DFT results

Q: What does DFT (r2SCAN) give for the (221) surface of HfGa2Al (space group P4/mmm)?
A: The surface energy is 1.06 J/m^2.

Task: estimate the r²SCAN+rVV10 result for the (110) surface of CaPbS₂ (space group No. 227).
Answer: surface energy 0.66 J/m^2

Task: estimate the r²SCAN+rVV10 result for the (011) surface of Sc₅Se₆S₂ (space group No. 71).
Answer: surface energy 0.41 J/m^2

Q: What does DFT (r2SCAN) give for the (10-1) surface of LuTa₅C₆ (space group No. 12)?
A: The surface energy is 1.66 J/m^2.